Hf4TaNbSe6Te6 (P1) | rev-vdW-DF2 (remark: doubtful: it includes the strain energy of another functional's geometry) | formation energy: -0.93 eV per atom
O9 Sr3 Ta2 Ti1 (P-3m1), neutral Ta monovacancy (V_Ta), 30-atom supercell, elemental reference states | vdW-DF-cx (remark: doubtful: it includes the strain energy of another functional's geometry) | formation energy: 5.51 eV